Calculated properties

With r2SCAN, we obtain for ThPt12 (R-3m, rhombohedral) an energy of formation of -0.39 eV per atom.
Calculations on Mg4Ti3O10 (P-1, triclinic) with HSE06 yield an energy of formation of -3.02 eV per atom.
Calculations on the alpha-molybdenum trioxide(100) surface with r²SCAN+U yield a surface energy of 0.29 J/m².
Calculations on Cu2ReCl6 (P-3, trigonal) with r2SCAN yield a bulk modulus of 12 GPa.
Calculations on SnMoO4 (Pnma, orthorhombic) with r2SCAN yield a density of 4.06 g/cm³ and a cohesive energy of 5.23 eV/atom.
Calculations on AlTa2O6 (P42/mnm, tetragonal) with r2SCAN yield a net moment of 0.00 μB per atom.
With r2SCAN, we obtain for CaScNiGa3 (I-4m2, tetragonal) a net moment of 0.00 μB per atom.
Calculations on EuAl35ON35 (P3m1, trigonal) with PBE0 yield a density of 3.49 g/cm³ and an energy above competing phases of 54 meV/atom.
Calculations on Mn5Fe2 (C2/c, monoclinic) with r2SCAN yield a shear modulus of 40 GPa and a Young's modulus of 106 GPa.
Calculations on GaB6 (R-3m, rhombohedral) with r2SCAN yield a volume of 9.2 Å³ per atom.
Calculations on Y3Ge8 (Immm, orthorhombic) with r2SCAN yield a net moment of 0.00 μB per atom.
With r²SCAN+rVV10, we obtain for Ba3Ge2Si2Te (Cm, monoclinic) a volume of 33.0 Å³ per atom.
Calculations on VO2(B) (C2/m) with r2SCAN yield a shear modulus of 65 GPa and a Young's modulus of 173 GPa.
Calculations on Ru5Rh7 (R3m, rhombohedral) with r2SCAN yield a density of 12.44 g/cm³, an energy above competing phases of 6 meV/atom, a cohesive energy of 5.80 eV/atom and a states at Fermi level of 1.02 per eV per atom.
With r2SCAN, we obtain for Pt5SnSi (P4/mmm, tetragonal) a shear modulus of 78 GPa and a Young's modulus of 209 GPa.
With r²SCAN+rVV10, we obtain for RbDyTe2 (R-3m) an energy of formation of -1.65 eV per atom.
Calculations on the beta-diniobium nitride(21-31) surface with r2SCAN yield a surface energy of 2.68 J/m².
Calculations on Ca3SiO (Pm-3m) with r²SCAN+rVV10 yield an energy of formation of -1.67 eV per atom.
With the study of doping limits (r²SCAN+rVV10, against HSE06's band edges), we obtain for SiS2 (silicon disulfide) (C2/c, monoclinic) a p-type doping limit above the valence-band top of -0.56 eV, a n-type doping limit below the conduction-band bottom of -0.89 eV and a higher doping limit of -0.56 eV.
Calculations on hexagonal Y3Ge5 (P-62c, hexagonal) with r2SCAN yield a net moment of 0.00 μB per atom.
With r2SCAN, we obtain for interstitial H in Sc4Mg23 (F-43m) a change of the cell's net moment with one H atom added of 0.00 μB.
With r2SCAN, we obtain for Ni2Pt3 (P-1, triclinic) an elongation of the equilibrium shape of 1.02, a flatness of the equilibrium shape of 1.01, a mean surface energy of the equilibrium shape of 1.81 J/m², a formation energy of a 5 nm particle of 0.117 eV per atom and a sphericity of the equilibrium shape of 0.91.
With r²SCANh, we obtain for Ca7Ga16SiSe16S16 (P2, monoclinic) an energy of formation of -1.15 eV per atom.
Calculations on the CaCu6O8(111) surface (Fm-3m, cubic) (slab: large) with learned potential, on a structure that it relaxed and DFT didn't yield an adsorption energy of OH by a learned potential, on a structure that it relaxed and DFT didn't of 0.82 eV, an adsorption energy of OOH by a learned potential, on a structure that it relaxed and DFT didn't of 4.24 eV and an adsorption energy of NH3 by a learned potential, on a structure that it relaxed and DFT didn't of -0.69 eV.
Calculations on SrAu2Zn9 (I41/amd, tetragonal) with r2SCAN yield an energy of formation of -0.29 eV per atom.
Calculations on the Ru3GaAs2(101) surface (Pnma, orthorhombic) with r2SCAN (remark: on (101), next to Ru) yield a barrier to splitting gaseous CH4 in r2SCAN of 0.23 eV, a barrier to splitting adsorbed CH4 in r2SCAN of 0.54 eV and a transition-state energy for splitting CH4 in r2SCAN of 0.23 eV.
With r2SCAN, we obtain for LaPt3Be2 (P6/mmm, hexagonal) a shear modulus of 85 GPa and a Young's modulus of 218 GPa.
Calculations on Ca2Ru2Al2B (I4/mmm, tetragonal) with r2SCAN yield a shear modulus of 56 GPa and a Young's modulus of 135 GPa.
With r2SCAN, we obtain for SmPS4 (I41/acd) a density of 3.61 g/cm³ and an energy above competing phases of -118 meV/atom.
Calculations on the CaCu4O5(201) surface (Pmmn, orthorhombic) with r²SCAN+U+rVV10 yield an ionization potential of 4.71 eV.
Calculations on the H interstitial (H_i) in Ca3Ag2Ga9 (Immm, orthorhombic) with OFR2 yield a change of the cell's net moment with one H atom added of 0.00 μB.
Calculations on the (100) surface of LiPt5Cu3 (Pmmm) with r2SCAN yield a work function of 4.78 eV.